- KNa2Au3P2 (R-3m, no. 166), applied [1-100]–[0001] shear of +3%: GGA-PBEsol (remark: without LO-TO splitting) highest phonon wavenumber at q = 0 (without LO–TO splitting) 357 1/cm
- ordered RbCd0.5Hg0.5Sb (P-6m2, no. 187): r2SCAN meta-GGA (remark: without LO-TO splitting) highest phonon wavenumber at q = 0 (without LO–TO splitting) 160 1/cm
- ordered Sn0.75Ge0.25O2 (P-4m2, no. 115), biaxially strained by +1% in the (110) plane: r2SCAN meta-GGA (remark: without LO-TO splitting) highest phonon wavenumber at q = 0 (without LO–TO splitting) 787 1/cm
- Ti2NiAu (P4mm, no. 99), biaxially strained by -1.2% in the (100) plane: r2SCAN meta-GGA (remark: without LO-TO splitting) highest phonon wavenumber at q = 0 (without LO–TO splitting) 305 1/cm
- Mo2Co2PtNi (P4/mmm, no. 123), in the unit cell of Fe2Co2PtNi: r2SCAN meta-GGA (remark: without LO-TO splitting) highest phonon wavenumber at q = 0 (without LO–TO splitting) 304 1/cm
- Ca2RhZn3 (R-3m): HSE06 hybrid DFT (remark: without LO-TO splitting) highest phonon wavenumber at q = 0 (without LO–TO splitting) 212 1/cm
- Ta2Se (P4/nmm), +1% biaxial strain in the (001) plane: HSE06+D3(BJ) (remark: without LO-TO splitting) highest phonon wavenumber at q = 0 (without LO–TO splitting) 235 1/cm
- SrAg2S2 (P-3m1, no. 164): PET-MAD-S 1.6 (machine-learned potential) (remark: without LO-TO splitting) highest phonon wavenumber at q = 0 (without LO–TO splitting) 248 1/cm